Calculated properties

Formula	Space group	Theory	NbB–TiB mixing energy (Cmcm endmembers as reference) [meV atom⁻¹]
TiNbB₂	Pm	RPA@r2SCAN	-6.349